DFT results

low-density amorphous InGaZnO$_{4}$ (4.75 g/cm³), Zn atom (neighbours O at 1.92, 2.00 and 2.08 Å; H at 1.67 Å; nearest metal Ga at 2.95 Å; 1.67 Å from the defect) at interstitial H (charge -1; as H on metal; nearest metals Zn at 1.7 Å, In at 2.1 Å, Zn at 2.9 Å, In at 2.9 Å and Ga at 3.3 Å) / HSE06 ΔSCF on r2SCAN geometries (remark: not checked against measurements; a learned potential made the glass; usually not the lowest form at this charge; without the cell's charged background, about 0.2 eV higher per unit of positive charge) / Zn 2p XPS binding energy shift vs. the mean over Zn atoms in the defect-free film: -0.22 eV